At the PBEsol+U level, Cr₅RbS₈ in C2/m shows a magnetization M of 1.1 μ_B/atom.
According to WC, Zn₃Au₄Mn in I4/mmm has a magnetization M of 0.5 μ_B/atom.
According to GGA-PBEsol, SnCoO₃ in R3̄ (-3% [0001] uniaxial strain, lateral dimensions fixed) has a magnetization M of 0.6 μ_B/atom.
According to GGA-PBEsol, MnAgKCl₆ in P312 has a magnetization M of 0.3 μ_B/atom.
At the LDA level, CoIrLu₂ in P4/mmm shows a magnetization M of 0.0 μ_B/atom.
At the HSE06+D3(BJ) level, C₁₄H₁₆Cu₂N₈S₄ in P1̄ (under an applied pressure of 1 GPa) shows a magnetization M of 0.0 μ_B/atom.
According to GGA-PBEsol, CaCu5-type Ni₅La (+1.12% [0001]/[112̄0] shear strain) has a magnetization M of 0.2 μ_B/atom.
At the WC level, AlFe₆Si in P6̄m2 shows a magnetization M of 1.5 μ_B/atom. In the lab, Fe3Al0.5Si0.5 (alloy, Fm-3m) shows a saturation moment per atom of 1.18 μB (spontaneous magnetisation at 300 K, vibrating sample magnetometer).
According to HSE06, Ba2ScRuO6 in Fm-3m (remark: not the ground state) has a magnetization M of 0.3 μ_B/atom.
At the HSE06 level, MoSi₃C₄ in Fmm2 (ordered Aem2 structure) shows a magnetization M of 0.2 μ_B/atom.
At the GGA-PBEsol level, Fe₂Mn₇O₆ in C2/m shows a magnetization M of 1.4 μ_B/atom.
At the r2SCAN+rVV10 level, PtSn₂VSe₈ in P3̄m1 shows a magnetization M of 0.1 μ_B/atom.
At the r²SCAN level, Gd3S2F4 in I4/mmm (+3% uniaxial strain along [001], other dimensions held) shows a magnetization M of 2.3 μ_B/atom.
According to HSE06, ReCs₂F₆ in P3̄m1 ((0001) in-plane biaxial strain of -0.75%) has a magnetization M of 0.3 μ_B/atom.
At the r²SCAN level, C₈H₂₈F₁₀N₄O₂Ti₂ in P2₁/c (under an applied pressure of 2.5 GPa) (remark: not the ground state) shows a magnetization M of 0.0 μ_B/atom.
According to PBEsol+SOC, BiFeCu in P4/nmm (uniaxially strained by +0.8% along [001]) has a magnetization M of 0.8 μ_B/atom.